| compound | system | theory | remark | O K-edge XANES peak height (absolute cross section, peak 1 of 3) [Mb] | oxygen K-edge photoabsorption cross section at peak 2 of 3 [Mb] | O K-edge absorption cross section at the 3rd of 3 peaks [Mb] |
|---|---|---|---|---|---|---|
| a-InZnO (In:Zn = 2:1) | O atom (neighbours Zn at 1.90 Å (which has 4 O), In at 2.05 Å (5 O), In at 2.13 Å (5 O), Zn at 2.46 Å (5 O)), pristine, quenched model 8, 1 eV broadening, energies calibrated against the measured ZnO peak | r²SCAN with a full core hole | not checked against measurements; a learned potential made the glass | 0.81 | 0.86 | 0.63 |